DFT results

We ran an optimally tuned hybrid (PBE-based, with a spin-orbit correction) on BaCu2S2 (I4/mmm) and found that its calculated excess of the least direct gap over the band gap, by the optimally tuned hybrid is 0.00 eV. When In2Se2S (Cc) is calculated with an optimally tuned hybrid (PBE-based, with a spin-orbit correction), the calculated excess of the least direct gap over the band gap, by the optimally tuned hybrid is 0.00 eV. We ran an optimally tuned hybrid (PBE-based) on S6O18 (R-3) and found that its calculated excess of the least direct gap over the band gap, by the optimally tuned hybrid is 0.05 eV, its tuned share of exact exchange at short range is 37.1 % and its spread of the Wannier function that it's tuned on is 1.07 Å².